ωB97M-V/SMD//B3LYP-D4 predicts that the second intermediate in the aqueous cleavage of the Si-N bond of SiCl(OH)2-NHSiH3 (a cluster model of nitride with leftover Cl) by H2PO4⁻ (3 further explicit waters, etchant at 1 mol/L, associative path; at this point: adduct) has a Wiberg index of the scissile Si–N bond to the leaving group of 0.47, an IAO net charge q(Si) of the central atom of 1.77 e and an IAO charge q(N) of the leaving atom of -0.94 e.
PBEsol on r2SCAN geometries predicts that an extra Rh atom in amorphous SiOₓ with x = 1.5 (charge +2, Fermi level at mid-gap, mean over cells' lowest sites) (remark: not checked against measurements; the glass is a bond-switching model; the glass settled further in some cells; charge or spin leaves the guest in some cells) has a solution energy relative to bulk Rh of 3.77 eV and a solution energy with a gas-phase Rh atom as reference of -2.90 eV.
harmonic transition-state theory on optB88-vdW//rev-vdW-DF2 gives the reaction Ru(C6H6)(chd)* → Ru(cyclo[CH2CHCHCHCHCH])(C6H6)* + H* on Al-terminated RuAl(100) precovered with 6.2 CH3 per nm² (1.61 nm² cell, chd: 1,3-cyclohexadiene) (remark: the same calculation in rev-vdW-DF2 missed its lab check on clean surfaces' barriers; may be too fast, as any rise to the separated fragments isn't counted) a base-10 logarithm of the forward reaction rate constant in s⁻¹ at 200 °C of 4.7, a base-10 logarithm of the forward reaction rate constant in s⁻¹ at 300 °C of 6.1 and a base-10 logarithm of the forward reaction rate constant in s⁻¹ at 400 °C of 7.2.
LAK on r2SCAN geometries predicts that a Zn atom (bonded to 5 O; 2.51 Å from the defect) at an O vacancy holding one H (charge +1; as H on metal; the missing O was bonded to 1 In, 2 Ga and 1 Zn; nearest metals Ga at 1.9 Å, In at 2.4 Å, Zn at 2.5 Å, Ga at 2.6 Å and Ga at 3.5 Å) in non-crystalline In–Ga–Zn oxide with [In]:[Ga]:[Zn] = 3:2:1 (remark: such values missed their lab check; a learned potential made the glass) has a C_Q(⁶⁷Zn) of 26.7 MHz.